DFT results

Q: What does PBEsol give for Pb₂SnTiO₆ in P4mm?
A: The average electron effective mass is 0.49 m₀.